First-principles data

Sc- and W-codoped o-HfO2 (Pca2₁), Sc at 12.5% and W at 6.25% of the cation sublattice, stress-free, one quasi-random Hf26Sc4W2O64 cell, uniform polarization reversal with the polar and spacer layers swapping roles
functional: HSE06 on r²SCAN+rVV10 geometries
remark: another path to the same state is lower
calculated band-gap energy (at the transition state): 4.20 eV

gas-phase ion-pair formation e⁻ + TeCl(NMe2) → TeCl⁻ + NMe2⁺ (rearranged) + e⁻
functional: PBE0-D3(BJ)//ωB97X-D3(BJ)
remark: not checked against measurements
0 K thermochemical limit for the reaction: 5.53 eV

monoclinic zirconia, Ga atom occupying a Zr lattice site next to a N atom occupying an O lattice site (Ga_Zr–N_O), charge +1, spin 1/2, on the O site with 3 Zr at a mean 2.09 Å, about C1 symmetry, nucleus: Zr with 7 O at 2.01 to 2.38 Å and 1 N at 2.95 Å, 2.95 Å from the atom with the most spin
functional: PBEsol on HSE06 geometries
remark: this charge is never the stable one; the isotropic part is numerically unsure by about 3 MHz; the isotropic part lacks core polarization
⁹¹Zr Fermi contact term A_iso: -6.52 MHz

near-interface Si dangling bond with three Si back-bonds at HfSiO4/Si(001), 0.5 Å into the Si from interface 2, the lower (001) face of Si against HfSiO4, total charge -1, reaction: Si-H + H in a bond of the channel → bare Si + H2
functional: r²SCAN + transition-state theory with a kT/h prefactor
remark: one path at one site in one model; the bonds that change differ from those named; the same calculation in HSE06 missed its lab check
decadic logarithm of the forward rate constant in 1/s, corrected for zero-point energy, at 125 °C: -0.6
decadic logarithm of the forward rate constant in 1/s, corrected for zero-point energy, at 400 °C: 5.1
decadic logarithm of the ZPVE-corrected rate constant of the reverse reaction in s⁻¹ at 125 °C: 2.3
decadic logarithm of the ZPVE-corrected rate constant of the reverse reaction in s⁻¹ at 400 °C: 6.8

the transition state of the gas-phase addition OsO4 + HI → OsO3(OH)I, singlet path
functional: ωB97X-D3(BJ)
imaginary-mode wavenumber (magnitude): 1204 cm-1
net Hirshfeld charge on the first reactant moiety: 0.13 e

AlAs4In3 (P-43m), Pt in an interstitial position (Pt_i), an ordered alloy
functional: r²SCAN+rVV10 with HSE06 band edges
remark: a lower state may be missing
ZPL (e⁻ capture at q = +1): 0.73 eV
dFC (electron capture, initial charge state +1): 0.26 eV
mean phonon energy ħω for electron capture at q = +1: 18 meV
lower bound to the Huang-Rhys S factor for electron capture at a centre in charge state +1: 14.6
classical barrier height Eb for radiationless electron capture at defect charge +1: 0.21 eV
free-to-bound emission linewidth at 300 K (electron capture in charge state +1): 0.28 eV

Al-terminated NiAl(100) with one Al atom in the surface plane replaced by C, C relaxes off the site
functional: r²SCAN+rVV10 on rescaled rev-vdW-DF2 geometries
remark: the same calculation in rev-vdW-DF2 missed its lab check on pure metals; the clean slab may be magnetic
ΔE for host + CH4(g) → host with C in place of one Al + 2 H2(g) + Al(s): 2.96 eV

sinoite (disilicon dinitride oxide), F atom occupying an O lattice site (F_O), net spin 1 μB at charge 0 and 0 μB at charge -1, in a metastable form at charge 0
functional: r²SCAN + one-dimensional multiphonon theory with HSE06 coupling
remark: one charge is never the lowest (negative U); it has rearranged away from the named sites; one vibration describes it poorly; near or past the s-wave limit, so it only shows fast capture; depends on where the coupling is taken; such values missed their lab check badly, and real capture can be far faster
direct multiphonon electron capture cross-section at 300 K, charge state 0: 2.1e-13 cm²

the reaction AlCl3* → AlCl2* + Cl* on Al/Ru-terminated RuAl(110)
functional: harmonic transition-state theory on optB88-vdW//rev-vdW-DF2
remark: the same calculation in rev-vdW-DF2 missed its lab check on barriers; it probably has a faster way to split
decadic logarithm of the forward rate coefficient in s⁻¹ at 200 °C: 11.4
decadic logarithm of the forward rate coefficient in s⁻¹ at 300 °C: 11.7
decadic logarithm of the forward rate coefficient in s⁻¹ at 400 °C: 11.8
base-10 logarithm of the per-site reverse rate constant in s⁻¹ at 300 °C and unit coverages: 12.0
log10 of the fraction of gas-phase collisions with the surface that lead to reaction at 300 °C: 0.0

amorphous Al2O3 with an amorphous ZrO2 overlayer, O atom (bonded to 3 Zr at 2.02 to 2.65 Å; 5.3 Å from the defect's centre; 5.2 Å into the amorphous ZrO2 from the other interface) at an O vacancy (charge +2; 1.8 Å into the amorphous ZrO2 from the interface) in a stack
functional: PBEsol ΔSCF on HSE06 geometries
remark: atoms' shifts narrowly missed their lab check; one small model of the interface; includes a wider rearrangement of the stack
O 1s core-level shift (CLS) referenced to the same atom in the defect-free cell: 0.49 eV
initial-state O 1s binding energy shift relative to the same atom in the defect-free structure: 0.52 eV
O 1s chemical shift due to final-state effects, relative to the same atom in the defect-free system: -0.03 eV

octafluorocyclobutane adsorbed on α-cristobalite SiO2(101) with 4.9 F per nm², coverage 0.61 per nm², intact
functional: HSE06-D3//r²SCAN+rVV10
remark: not checked against measurements
energy of adsorption, negative when adsorption is favorable: -0.28 eV

SiHCl3* ⟶ SiHCl2* + Cl* on a 10.1 nm⁻² F-precovered, Si-terminated RhSi(011) surface (MnP type, b < a < c), 1.58 nm² cell
functional: r²SCAN+rVV10//rev-vdW-DF2
remark: the same calculation in rev-vdW-DF2 missed its lab check on clean surfaces' barriers; the layer has a lower arrangement that the search missed; the surface itself rearranges; counts from the reactant's rearranged layer; the top may be too high, as its layer is in a higher form than the reactant's; may include a further rebuilding of the surface
ETS − E(gas-phase reactant): 1.43 eV

amorphous phase of In-Ga-Zn-O with 2:1:3 cation stoichiometry, O atom (neighbours Zn at 2.04 Å (which has 5 O), In at 2.07 Å (4 O), In at 2.12 Å (5 O), Zn at 2.14 Å (5 O); 2.73 Å from the defect) at an O vacancy (charge 0; the missing O was bonded to 2 In and 1 Zn; nearest metals In at 1.7 Å, In at 2.2 Å, Zn at 2.4 Å, In at 3.0 Å and In at 3.1 Å)
functional: HSE06 on r²SCAN geometries
remark: such values missed their lab check; a learned potential made the glass; the sign means little, as η is near 1
electric quadrupole coupling constant C_Q of the O-17 nucleus: -3.67 MHz
quadrupole asymmetry parameter η: 0.96

a-InGaO (In:Ga = 1:5), Ga atom (neighbours O at 1.94, 1.94, 1.97, 2.00 and 2.26 Å; H at 1.65 Å; nearest metal Ga at 2.89 Å; 1.65 Å from the defect) at interstitial H (charge -1; as H on metal; nearest metals Ga at 1.6 Å, Ga at 1.7 Å, Ga at 2.7 Å, Ga at 3.1 Å and Ga at 3.1 Å)
functional: r2SCAN
remark: not checked against measurements; a learned potential made the glass; usually not the lowest form at this charge; without the cell's charged background, about 0.2 eV higher per unit of positive charge; with the core hole its sign may differ
initial-state contribution to the Ga 1s binding energy shift from the average over Ga atoms in the defect-free film: -0.21 eV
defect-induced initial-state shift in the Ga 1s binding energy of the same atom: -0.52 eV

Sc-for-Zr substitution at the (010)-plane 180° ferroelectric domain wall in o-phase (Pca2_1) ZrO2, with the tetragonal pattern reversed and the polar layers in register, which is locally Pbca, charge -1, defect at (0, 0, 0) of the non-polar parent's cell, one defect per 54 Å² of wall, wall moving with oxygen crossing the cation plane
functional: HSE06 on r²SCAN+rVV10 geometries
remark: not checked against measurements; uncorrected for its images' field, which can attract the wall
easier-direction activation barrier for a domain-wall step across the defect: 0.819 eV
energy barrier for the DW to step through the point defect, hard direction of motion: 0.825 eV
overall energy barrier for the domain wall to pass the defect, easier direction: 0.819 eV
maximum cumulative energy rise as the domain wall passes the defect, harder direction: 0.825 eV

a-InGaO (In:Ga = 3:1), O atom (bonded to 4 In; 2.98 Å from the defect) at interstitial H (charge +1; as a hydroxyl; nearest metals Ga at 2.4 Å, In at 2.6 Å, In at 2.7 Å, In at 2.8 Å and In at 3.1 Å)
functional: LAK on r²SCAN geometries
remark: such values missed their lab check; a learned potential made the glass
electric quadrupole coupling constant C_Q of the O-17 nucleus: 2.67 MHz

gas-phase ligand exchange Ti(N(CH3)2)2Cl2 + AlH3 → TiH(N(CH3)2)2Cl + AlH2Cl
functional: PBE0-D3(BJ)//ωB97X-D3(BJ)
remark: not checked against measurements
ΔH_rxn at 298 K: 31.8 kJ mol⁻¹

monoclinic hafnium oxide, Mg atom occupying a Hf lattice site next to a S atom occupying an O lattice site (Mg_Hf–S_O), charge +1, spin 1/2, on the O site with 3 Hf at a mean 2.08 Å, about C1 symmetry, nucleus: O with 4 Hf at 2.12 to 2.37 Å, 3.14 Å from the atom with the most spin
functional: HSE06
remark: this charge is never the stable one
a_iso(¹⁷O): -6.02 MHz
A_dip(¹⁷O) (A∥ = A_iso + 2A_dip): -4.10 MHz
CQ(¹⁷O): -1.02 MHz
η: 0.38
spin density integrated over the atom's Voronoi cell: 0.029 electrons
PAW-sphere s spin population of the atom: 0.001 electrons

tantalum nitride (P-6m2), freestanding (0001) thin film (t = 3.03 nm), 21 atomic layers, both faces Ta-terminated, 300 K, current along [11-20]
functional: PBEsol on rescaled r²SCAN geometries
remark: not checked against measurements; functionals differ widely on its moments
ballistic-limit G/W (chemical potential shift Δμ = -0.2 eV): 11.8 G₀/nm
ballistic-limit G/W (chemical potential shift Δμ = -0.1 eV): 11.1 G₀/nm
ballistic-limit G/W (chemical potential shift Δμ = +0.1 eV): 8.13 G₀/nm
ballistic-limit G/W (chemical potential shift Δμ = +0.2 eV): 7.08 G₀/nm

aluminum antimonide, H atom occupying a Sb lattice site (H_Sb), neutral, H relaxed off the site, like an interstitial beside a vacancy
functional: PBEsol (partly with r²SCAN force constants) + T-matrix
remark: not checked against measurements; rough, as an atom is too loosely held to be harmonic
lowest-lying phonon scattering resonance frequency, phase-shift derived, sharp or broad: 0.85 THz

amorphous phase of In-Ga-Zn-O with 2:1:1 cation stoichiometry, O atom (neighbours In at 2.01 Å (which has 5 O), In at 2.12 Å (4 O), In at 2.15 Å (6 O); 3.02 Å from the defect) at an O vacancy (charge 0; the missing O was bonded to 3 In and 1 Ga; nearest metals In at 1.8 Å, Ga at 1.9 Å, In at 2.6 Å, In at 3.4 Å and In at 3.6 Å), 1 eV broadening, energy scale calibrated to ZnO's measured peak
functional: r²SCAN with a full core hole
remark: not checked against measurements; a learned potential made the glass
X-ray absorption cross-section σ at O K-edge peak 1 of 2: 0.83 Mb
O K-edge absorption cross section at the 2nd of 2 peaks: 0.73 Mb

a-InGaO (In:Ga = 2:1), In atom (neighbours O at 2.08, 2.18, 2.19, 2.21 and 2.27 Å; H at 1.91 Å; nearest metal Ga at 3.11 Å; 1.91 Å from the defect) at an O vacancy holding two H (charge 0; as two H on metals; the missing O was bonded to 4 In; nearest metals In at 2.2 Å, In at 2.2 Å, In at 2.3 Å, In at 2.4 Å and Ga at 3.7 Å)
functional: HSE06 on r²SCAN geometries
remark: such values missed their lab check, which had only other elements; a learned potential made the glass
¹¹⁵In quadrupole coupling C_Q (eQV_zz/h): 147 MHz
quadrupole asymmetry parameter η: 0.18

one adsorbed W atom on an Pt(100) substrate
functional: r²SCAN+rVV10
remark: a lower site may have been missed; the adatom is metastable, as it's lower once it enters or rearranges the surface
place-exchange energy with a surface atom: -0.921 eV

Ge4S3Se (P-1), Na atom occupying a Ge lattice site (Na_Ge), an ordered alloy, on the 2i site with 3 S neighbours at a mean 2.44 Å
functional: r²SCAN+rVV10 with HSE06 band edges + a hydrogenic model with r²SCAN's band mass
remark: this method missed its lab check
(0/-) CTL above the VBM: 0.04 eV
(0/-) CTL below the CBM: 1.57 eV